At the DFT-LDA level, a superlattice of alternating (111) layers of perovskite SrZrO<sub>3</sub> and BaZrO<sub>3</sub> (alternating layers 3 and 1 cation planes thick, no external stress, P21 structure, pseudocubic setting with a ≤ b ≤ c) (remark: not checked against measurements) shows a mean polar displacement of Zr along a of 0.000 Å, a mean polar displacement of Zr along b of 0.005 Å and a mean polar displacement of Zr along c of 0.005 Å.

At the r2SCAN+rVV10 level, perovskite-type BaZrO<sub>3</sub> with 2 La and 1 vacancy, both on the Ba sublattice, per 8 formula units (unstressed, most stable arrangement identified, Pm space group, pseudo-cubic notation with a ≤ b ≤ c) (remark: not checked against measurements; includes local shifts around the defects) shows a mean polar displacement of Zr along a of 0.000 Å, a mean polar displacement of Zr along b of 0.016 Å and a mean polar displacement of Zr along c of 0.022 Å.